Simulation summary

crystal & symmetry & theory & remark & E_form [eV atom⁻¹] \\
\hline
cubic Sn2Ca6O & Fm-3m, no. 225 & vdW-DF-cx & doubtful: it includes the strain energy of another functional's geometry & -1.26 \\